[r2SCAN+rVV10 + harmonic transition-state theory on rescaled r2SCAN geometries and vibrations] Cu (Fm-3m), Pᵢ migration (remark: not checked against measurements; most of the impurity would be trapped at vacancies, so a measured diffusivity would be lower): log10 of the diffusion coefficient in m²/s at 100 °C = -15.6, log10 of the diffusion coefficient in m²/s at 400 °C = -11.8, log10 of the diffusion coefficient in m²/s at 800 °C = -10.0, activation energy for diffusion from the Arrhenius slope at 400 °C = 0.63 eV, log10 of the diffusion pre-exponential factor D0 (m²/s) at 400 °C = -7.0